- HgCd3O4 in Pmn21: the study of doping limits (r²SCAN, against HSE06's band edges) n-type doping limit below the conduction-band bottom -1.58 eV, p-type doping limit above the valence-band top 0.78 eV
- MgZn2Se3 in Cc: the study of doping limits (r²SCAN+rVV10, against HSE06's band edges) n-type doping limit below the conduction-band bottom 0.00 eV, p-type doping limit above the valence-band top -0.18 eV